| crystal | space group | system | functional | remark | result |
|---|---|---|---|---|---|
| a single Al adatom on Cu(110) | - | - | RPBE | the same calculation in r2SCAN+rVV10 missed its lab check on barriers | hopping diffusion barrier E_hop along the lowest-barrier direction 0.214 eV; hopping diffusion barrier E_hop along the next-easiest direction after the easiest 0.988 eV; E_exch, barrier for swapping with a top-layer atom 0.179 eV |
| alpha-aluminum(III) oxide | - | Sc at the Al position (Sc_Al), -1 charge state with 1 unpaired e⁻ | PBEsol (partly with r2SCAN force constants) + T-matrix | not checked against measurements; the defect's scattering is probably a little low; a charged defect's resonance can depend on the cell's size; leaves out scattering by the defect's spin or reorientation; sensitive to a small gap between the defect's levels | minimum resonant phonon-scattering frequency, sharp or broad, from the phase shifts δ(ω) 5.7 THz |
| vapor-phase conversion of Mo(CH2CHCHCH2)2 into MoH2(CH2CHCHCH2)2 via H2 oxidative addition | - | - | PBE0-D3(BJ)//ωB97X-D3(BJ) | the same calculation in ωB97M-V missed its lab check on transition metals' reaction enthalpies | Δ_rH(298 K) -107.0 kJ mol⁻¹ |
| F-terminated Si(100)-(2×1), one F per dimer atom | - | etch step (*Si)2(*SiF)SiF + F(g) → (*Si)(*SiF)SiF2 + *Si• (F• breaking the Si-Si back bond; biaxially strained by -2%), periodic surface cell, 1.14 nm² in area | HSE06-D3(BJ)//r2SCAN+rVV10 with a CCSD(T) cluster correction | not checked against measurements; its electronic state is in doubt | reaction energy referenced to the separated reactants -3.36 eV |
| lone zirconium atom on a free-standing one-layer 1H-MoTe2 membrane with one vacant Te column (two Te atoms missing) | - | at the energy maximum along the penetration reaction coordinate | r2SCAN+rVV10 | - | perpendicular distance from the mid-plane of the sheet 1.42 Å; net Bader charge of Zr 1.26 e; Hirshfeld magnetic moment of Zr 0.17 μB; spin moment of the whole cell (N↑ − N↓) 0.0 μB; shortest zirconium–molybdenum distance 2.70 Å; shortest zirconium–tellurium distance 2.96 Å |
| W(110) (clean) | - | band of the antisymmetric W-C stretch of C bonded to O and three W (mixed with the skeletal bend at C bonded to O and three W; the lower in wavenumber of 2 such; one mode per cell) at the reacting site after the step Mo(CO)6 → Mo(CO)5* + CO*, computational cell 1.1 nm² in area | DFT-PBEsol | such values missed their lab check in r2SCAN+rVV10; the product may have lower forms | ν̃_harm 347 1/cm |
| C on Si's site near the interface of SiO2 on 4H-SiC(11-20) | - | 2.1 Å into the amorphous SiO2 from interface 2, at a site bonded to 4 O, Fermi level at the VBM of 4H-SiC, against graphite and Si | DFT (r2SCAN) | one site in one model; not checked against measurements | E^f (q = +1) 6.79 eV; E^f (q = 0) 7.49 eV |
| Be-substituted wurtzite ZnO (8.33% cation-site substitution) | - | uniform switching path through layered-hexagonal, (0001) film, ε_biax = +3%, one quasirandom Zn44Be4O48 cell | DFT (r2SCAN) | the same calculation in r2SCAN+rVV10 missed its lab check; real films switch at far lower fields | intrinsic coercive field from max. dE/dP along the path, forward switching 18.2 MV/cm; backward intrinsic coercive field (maximum-slope estimate from the switching path) 18.0 MV/cm |
| BAs (boron monoarsenide) | F-43m, #216 | under (110)[001] shear, all other stress components relaxed | DFT (r2SCAN) | - | small-strain shear modulus 157 GPa |
| In-Ga-Zn oxide (amorphous, 3:2:1 metal atomic ratio) | - | O atom (bonded to 1 In and 2 Ga; 2.91 Å from the defect) at interstitial H (charge -1; as a hydroxyl; nearest metals In at 2.6 Å, Zn at 2.6 Å, In at 2.7 Å, Ga at 2.8 Å and Ga at 3.0 Å) | DFT (r2SCAN) | such values missed their lab check; a learned potential made the glass; it may ionize in a larger cell; metals trap two of the electrons, and in HSE06 such forms are almost never as stable as charge +1 | C_Q (e²qQ/h) of ¹⁷O 4.34 MHz; η_Q 0.01 |
| amorphous MgSiO3 network | - | reaction Si-O + H2 → Si-H + H-O of one molecule with one Si-O bond, at a representative 1.73 Å Si–O bond, with the attacked Si coordinated by 4 O, and the leaving O by 2 Si and 1 Mg at 94° and 158° to that bond | PBE0-D3(BJ) on r2SCAN+rVV10 geometries | not checked against measurements; a learned potential made the glass; the search is unsure in glasses with a metal | pre-reactive complex energy relative to the separated reactants (free molecule and empty glass) 0.94 eV |
| amorphous indium-zinc oxide (1:5 In:Zn) | - | O atom (bonded to 1 In and 3 Zn; 3.56 Å from the defect) at an O vacancy holding one H (charge -1; as H on metal; the missing O was bonded to 1 In and 3 Zn; nearest metals Zn at 1.6 Å, Zn at 1.9 Å, In at 2.1 Å, Zn at 2.5 Å and Zn at 3.1 Å) | LAK on r2SCAN geometries | such values missed their lab check; a learned potential made the glass; it may ionize in a larger cell; metals trap two of the electrons, and in HSE06 such forms are almost never as stable as charge +1; the sign means little, as η is near 1 | C_Q (e²qQ/h) of ¹⁷O -3.90 MHz |
| GaN (gallium mononitride) | - | P–Be defect pair (P_N–Be_i), charge +1, spin 1/2, about Cs symmetry, nucleus: Ga with 4 N at 1.93 to 1.97 Å, 3.88 Å from the atom with the most spin | hybrid DFT (HSE06) | this charge is never the stable one | e²qQ/h for ⁶⁹Ga 9.44 MHz; quadrupolar asymmetry parameter η_Q 0.25; integrated spin magnetization in the atom's Voronoi volume 0.005 electrons; net s-electron spin within the atom's projector augmented-wave sphere 0.002 electrons; p-orbital spin population in the atom's PAW sphere 0.001 electrons; atomic d spin population ρ_d (PAW sphere) 0.001 electrons |
| a shorted capacitor of polar (Pca21) Hf0.5Zr0.5O2 (001) between B-ended TiB2(0001) electrodes | - | 8 cation planes thick, ordered alloy, AlB2-type TiB2 strained to fit the film, abrupt single-domain model, polarization counted from cubic fluorite | PBEsol with a finer k-mesh on r2SCAN+rVV10 geometries | the same calculation in HSE06 missed its lab check | conduction-band offset from the electrode Fermi level (P toward the interface) 2.70 eV; hole barrier height for polarization directed toward the interface 1.40 eV |
| gas-phase [Co(tmeda)Cl2] + OH ⟶ [Co(CH3N(CH3)CH2CHN(CH3)CH3)Cl2] + H2O | - | tmeda: tetramethylethylenediamine | PBE0-D3(BJ)//ωB97X-D3(BJ) | the same calculation in ωB97M-V missed its lab check on activation energies; spin-contaminated; part of the path wasn't followed, so the barrier may be higher; a far lower saddle may exist | activation enthalpy at 298 K relative to the separated reactants on the triplet surface -10.0 kJ mol⁻¹ |
| In-Ga-Zn oxide (amorphous, 2:3:1 metal atomic ratio) | - | O atom (bonded to 2 In and 1 Ga; 2.47 Å from the defect) at interstitial H (charge -1; as H on metal; nearest metals Zn at 1.7 Å, Ga at 2.0 Å, In at 2.2 Å, In at 2.3 Å and Zn at 2.9 Å) | DFT (r2SCAN) | such values missed their lab check; a learned potential made the glass; usually not the lowest form at this charge | C_Q (e²qQ/h) of ¹⁷O 5.01 MHz; η_Q 0.48 |
| bond-breaking step CH3CH2I* → CH2CH2I* + hydrogen adatom on ruthenium (0001) with a preadsorbed CH2CHCHCH2 density of 2.0 nm⁻² | - | slab area 1.02 × 10⁻¹⁴ cm² per cell | r2SCAN+rVV10//rev-vdW-DF2 | not checked against measurements; an adsorbed state may be short-lived | reaction energy for separately adsorbed reactants and products 0.14 eV |
| oxygen-vacancy–nitrogen complex near the interface of an amorphous Al2O3 film on amorphous InGaZnO4 | - | in the amorphous InGaZnO4, 0.7 Å away from interface 2 | hybrid DFT (HSE06) | one site in one model; the glass itself may hold the carrier; the passivant doesn't stay bonded at the defect; includes a wider rearrangement of the stack; an unsure charge correction; its depth differs with its charge; this method missed its lab check | +5/+1 trap level above the valence band edge of amorphous InGaZnO4 1.73 eV |
| amorphous indium-zinc oxide (5:1 In:Zn) | - | In atom (bonded to 6 O; 3.77 Å from the defect) at an O vacancy (charge 0; the missing O was bonded to 3 In; nearest metals In at 1.8 Å, In at 1.9 Å, In at 2.4 Å, Zn at 3.0 Å and In at 3.8 Å) | DFT (r2SCAN) | such values missed their lab check, which had only other elements; a learned potential made the glass; the sign means little, as η is near 1 | ¹¹⁵In quadrupolar coupling constant C_Q 121 MHz; η_Q 0.92 |
| amorphous gallium-zinc oxide (2:1 Ga:Zn) | - | O atom (bonded to 3 Ga and 1 Zn at 1.88 to 2.28 Å), pristine structure from quench run 5 | HSE06 on r2SCAN geometries | such values missed their lab check; a learned potential made the glass | C_Q (e²qQ/h) of ¹⁷O -3.57 MHz |
| the reaction Ir(EtCp)(chd)* → Ir(cyclo[CH2CHCHCHCHCH])(EtCp)* + H* on Ir(111) precovered with 5.0 O per nm² | - | 1.61 nm² cell, chd: 1,3-cyclohexadiene | harmonic transition-state theory on rev-vdW-DF2 | this method missed its lab check on clean surfaces' barriers; any barrier to entering the layer is left out; may be too fast, as any rise to the separated fragments isn't counted | log10 γ (reaction probability per gas-phase collision with the surface, no blocking by the layer, 300 °C) 0.0 |
| OsAl | Pm-3m | interstitial I, I takes a site of Al and pushes that atom out, under 1 bar of I2, if no compound forms | RPBE on rescaled r2SCAN geometries | not checked against measurements; the lowest interstitial has a host atom off its site, which may take a high barrier to reach; the small cell strains the interstitial, raising its energy | log10 of the iodine solubility (atoms per host atom) at 100 °C -142.4; log10 of the iodine solubility (atoms per host atom) at 400 °C -81.0; log10 of the iodine solubility (atoms per host atom) at 800 °C -52.4 |
| H grain boundary diffusion along the Σ9 (114)[1-10] symmetric tilt boundary in fcc Rh | - | - | RPBE | the same calculation in r2SCAN missed its lab check | E_seg relative to the most stable bulk Rh site (negative = bound) -0.17 eV |
| α-cristobalite SiO2(101) with a single-silanol surface concentration of 4.9 × 10¹⁴ cm⁻² | - | reaction O-GaEt2* + NH2 → O-GaEt(CH2CH2)* + NH3 (hydrogen abstraction by a radical; following O-H* + GaEt3 → O-GaEt2* + C2H6; the grafted Ga is bonded to one O and one OH of the surface), simulation box cross-sectional area: 1.63 nm2 | r2SCAN+rVV10 | - | ε_HOMO of the product slab relative to the vacuum level after removal of any volatile product -4.20 eV; energy of the slab's lowest unoccupied state relative to the vacuum level after reaction and removal of any gas-phase product -1.80 eV; post-step minus pre-step surface dipole moment per cell (outward positive, any released gas excluded) -0.02 e Å |
| Ir(Me-amd)(CO)2 + CH3 → Ir(CH3NC(CH2)NCH3)(CO)2 + CH4 in the gas phase | - | Me-amd: N,N'-dimethylacetamidinate | ωB97M-V//ωB97X-D3(BJ) | this method missed its lab check on activation energies | activation enthalpy ΔH‡ at 298 K for the doublet pathway from isolated reactants 39.8 kJ mol⁻¹ |
| gaseous AlH(OtBu) | - | name: (tert-butoxo)hydridoaluminium | G0W0@ωB97X-D3(BJ)//ωB97X-D3(BJ) | not checked against measurements | binding energy of occupied level 13, counted from the highest, with levels of like energy grouped 18.7 eV; binding energy of occupied level 14, counted from the highest, with levels of like energy grouped 22.5 eV; binding energy of occupied level 15, counted from the highest, with levels of like energy grouped 24.9 eV; binding energy of occupied level 16, counted from the highest, with levels of like energy grouped 30.3 eV |
| gaseous Zr(SH) | - | name: (sulfanyl)zirconium | binary-encounter-Bethe (BEB) theory on G0W0 levels//ωB97X-D3(BJ) | not checked against measurements; a ground state's spin is unsure | total electron ionization cross section at 8 eV 0.774 Å²; total electron ionization cross section at 10 eV 2.08 Å²; total electron ionization cross section at 12 eV 3.78 Å²; total electron ionization cross section at 15 eV 5.96 Å²; total electron ionization cross section at 20 eV 8.52 Å²; total electron ionization cross section at 30 eV 11.1 Å² |
| Mo (molybdenum) | Im-3m, #229 | interstitial-substitutional H-P pair (P on the Mo site), supercell of 108 sites, d_pair = 2.08 Å, no host neighbors in common, CN(H–Mo) = 3 | DFT (r2SCAN) | not checked against measurements | binding energy E_b (positive values indicate an attractive interaction) -0.122 eV |
| gaseous Co(CO)(NO)(py)⁻ | - | doublet, anion of: carbonyl(nitrosyl)(pyridine)cobalt | ωB97X-D3(BJ) | - | ZPE correction 2.791 eV |
| TaP (tantalum monophosphide) | I41md, #109 | freestanding 0.57-nm-thick (001)-oriented thin film, thickness: 4 atomic layers, termination: asymmetric (Ta on top), adsorbate: N (ordered, top side only), coverage: 9 atoms/nm² | PBEsol + non-self-consistent spin-orbit coupling on rescaled r2SCAN geometries | - | electronic density of states D(E_F) per atom of the conducting material 0.939 states/(eV atom) |
| single-layer NbOF2 with the NbOI2-type structure | - | homogeneous polarization reversal with the lattice held fixed | HSE06 on r2SCAN+rVV10 geometries | not checked against measurements; not at this method's own saddle | ferroelectric switching barrier 12.95 meV per 8-atom cell |
| diffusion of the pair of substitutional Ru and a vacancy on Al sites in bulk CsCl-type IrAl | - | - | DFT (r2SCAN) | not checked against measurements | migration barrier E_m 3.77 eV |